Computed values

r2SCAN meta-GGA gives MnHf2Ba3O9 in P-3m1 a max. atomic spin moment m_s of 2.647 μB.
r²SCAN+rVV10 gives the (010) surface of MnSbS2Cl in Pnma (3.8 Å film) (remark: not the ground state) a max. atomic spin moment m_s of 4.388 μB.